DFT results

Sr4N2BrI (space group R-3m), neutral Sr vacancy (site 1 of 2), 32-atom cell, from the pure elements; r2SCAN+D4 (remark: doubtful: it includes the strain energy of another functional's geometry); defect formation enthalpy ΔH$_f$: 4.49 eV